Calculations on AgLaO$_3$ [R$\bar{3}$c, no. 167] with r²SCAN yield an average Bader volume of Ag of 11.9 Å3, an average Bader volume of La of 18.5 Å3 and an average Bader volume of O of 12.3 Å3. With r2SCAN+rVV10, we obtain for K3ScPu2S6 [C2/m] an average Bader volume of K of 20.7 Å3, an average Bader volume of Sc of 10.6 Å3, an average Bader volume of Pu of 20.6 Å3 and an average Bader volume of S of 31.9 Å3.